Within r2SCAN, a Zn atom (bonded to 4 O; 3.94 Å from the defect) at an O vacancy holding one H (charge +1; as H on metal; the missing O was bonded to 4 Zn; nearest metals Zn at 1.9 Å, Zn at 2.0 Å, Zn at 2.2 Å, Zn at 2.3 Å and Zn at 2.7 Å) in amorphous In-Zn oxide (In:Zn = 1:5) (remark: not checked against measurements; a learned potential made the glass; without the cell's charged background, about 0.2 eV higher per unit of positive charge; with the core hole its sign may differ) is found to have an initial-state chemical shift of the Zn 1s binding energy from its mean in the defect-free film of 0.49 eV and an initial-state chemical shift of the Zn 1s XPS binding energy from the same atom's defect-free value of 0.13 eV. A Zn atom (bonded to 4 O; 3.98 Å from the defect) at interstitial H (charge -1; as H on metal; nearest metals Zn at 1.6 Å, Zn at 1.7 Å, In at 2.8 Å, Zn at 2.8 Å and Zn at 3.3 Å) in amorphous indium-zinc oxide (1:2 In:Zn) was studied in r2SCAN (remark: not checked against measurements; a learned potential made the glass; usually not the lowest form at this charge; without the cell's charged background, about 0.2 eV higher per unit of positive charge; with the core hole its sign may differ), where its initial-state chemical shift of the Zn 1s binding energy from its mean in the defect-free film equals 0.07 eV and its initial-state chemical shift of the Zn 1s XPS binding energy from the same atom's defect-free value equals -0.02 eV. A Zn atom (bonded to 3 O; 3.62 Å from the defect) at an O vacancy (charge +2; the missing O was bonded to 4 Zn; nearest metals Zn at 1.6 Å, Zn at 1.9 Å, Zn at 2.2 Å, Zn at 2.5 Å and Zn at 3.1 Å) in amorphous gallium-zinc oxide (1:5 Ga:Zn) was studied in r2SCAN (remark: not checked against measurements; a learned potential made the glass; includes a lasting rearrangement of the glass; without the cell's charged background, about 0.2 eV higher per unit of positive charge; with the core hole its sign may differ), where its initial-state chemical shift of the Zn 1s binding energy from its mean in the defect-free film equals 0.55 eV and its initial-state chemical shift of the Zn 1s XPS binding energy from the same atom's defect-free value equals -0.26 eV. A Zn atom (bonded to 4 O; 3.69 Å from the defect) at an O vacancy (charge +2; the missing O was bonded to 1 In and 3 Zn; nearest metals Zn at 2.2 Å, Zn at 2.2 Å, In at 2.6 Å, Zn at 2.6 Å and Zn at 3.5 Å) in amorphous In-Zn oxide (In:Zn = 1:3) was studied in r2SCAN (remark: not checked against measurements; a learned potential made the glass; without the cell's charged background, about 0.2 eV higher per unit of positive charge; with the core hole its sign may differ), where its initial-state chemical shift of the Zn 1s binding energy from its mean in the defect-free film equals -0.09 eV and its initial-state chemical shift of the Zn 1s XPS binding energy from the same atom's defect-free value equals -0.12 eV.